Computed values

crystal	system	method	remark	mean absolute ¹¹⁵In NQCC (C_Q) for the 7 sites with 5 O in the first coordination shell [MHz]
amorphous InGaZnO4 (cooled at 270 K/ps)	metal with a share of the trapped electrons at an O vacancy (charge 0)	r2SCAN	such values missed their lab check, which had only other elements; a learned potential made the glass; some sites aren't minima in HSE06; some sites include a lasting rearrangement of the glass	232